DFT results

At the transition-state theory on rev-vdW-DF2//r2SCAN+rVV10 level, the reaction C4H9S* → C4H8 + S* + H* at a full inhibitor layer of butanethiol (bound by BuSH + F* → C4H9S* + HF; 4.2 per nm²) on amorphous HfO2 with 6.7 F per nm² (1.19 nm² cell) (remark: r2SCAN+rVV10 missed its lab check on layers' densities and losses; one patch of a glass that a learned potential made; the slab has a lower form) shows an Arrhenius activation energy E_a,f of the forward step, T = 250 °C of 2.04 eV, a log10 of the forward rate coefficient in s⁻¹ at 250 °C of -6.5, a log10(k_rev/s⁻¹) at 250 °C of 2.6, an Arrhenius activation energy for product desorption into the gas phase at 250 °C of 0.36 eV and a log10 of the desorption rate constant of the gaseous product in s⁻¹ at 250 °C of 12.7.
According to transition-state theory on rev-vdW-DF2//r2SCAN+rVV10, the reaction 2 PC6H6O3* → PC6H6O2* + PC6H5O3* + HO* at a full inhibitor layer of phenylphosphonic acid (bound by PhPO3H2 → PC6H6O3* + ½ H2; 4.5 per nm²) on bare TiN(100) slab (1.78 nm² cell) (remark: r2SCAN+rVV10 missed its lab check on layers' densities and losses; a higher saddle may lie on the way; other bonds change too; with estimated vibrations) has an Arrhenius activation energy E_a,f of the forward step, T = 250 °C of 1.74 eV, a log10 of the forward rate coefficient in s⁻¹ at 250 °C of -2.5 and a log₁₀ of the forward reaction rate per surface site (s⁻¹) at 250 °C, back reaction ignored of -2.5.
At the transition-state theory on optB88-vdW//r2SCAN+rVV10 level, the reaction C6H15O3Si* → C6H14O3Si + H* at a full inhibitor layer of trimethoxy(propyl)silane (bound by Si(nPr)(OMe)3 → SiC6H15O3* + ½ H2; 1.9 per nm²) on clean Ru(0001) (1.57 nm² cell) (remark: r2SCAN+rVV10 missed its lab check on layers' densities and losses) shows an Arrhenius activation energy E_a,f of the forward step, T = 250 °C of 0.65 eV, a log10 of the forward rate coefficient in s⁻¹ at 250 °C of 7.1, a log10(k_rev/s⁻¹) at 250 °C of 6.3, an Arrhenius activation energy for product desorption into the gas phase at 250 °C of 1.86 eV and a log10 of the desorption rate constant of the gaseous product in s⁻¹ at 250 °C of 3.8.
According to transition-state theory on optB88-vdW//r2SCAN+rVV10, the reaction C8H20NSi* → CH2* + C7H18NSi* at a full inhibitor layer of butyl(dimethylamino)dimethylsilane (bound by SiMe2(nBu)(NMe2) → SiC8H20N* + ½ H2; 1.3 per nm²) on clean Cu(111) (1.48 nm² cell) (remark: r2SCAN+rVV10 missed its lab check on layers' densities and losses; an unconfirmed saddle; other bonds change too; the saddle may be that of another motion; with estimated vibrations) has an Arrhenius activation energy E_a,f of the forward step, T = 250 °C of 1.62 eV, a log10 of the forward rate coefficient in s⁻¹ at 250 °C of -2.1 and a log₁₀ of the forward reaction rate per surface site (s⁻¹) at 250 °C, back reaction ignored of -2.1.
According to transition-state theory on rev-vdW-DF2//r2SCAN+rVV10, the reaction C8H17S* → C8H17* + S* at a full inhibitor layer of 1-octanethiol (bound by OctSH → C8H17S* + ½ H2; 5.9 per nm²) on clean Mo(110) (1.54 nm² cell) (remark: r2SCAN+rVV10 missed its lab check on layers' densities and losses; with estimated vibrations) has an Arrhenius activation energy E_a,f of the forward step, T = 250 °C of 0.65 eV, a log10 of the forward rate coefficient in s⁻¹ at 250 °C of 7.1 and a log₁₀ of the forward reaction rate per surface site (s⁻¹) at 250 °C, back reaction ignored of 7.1.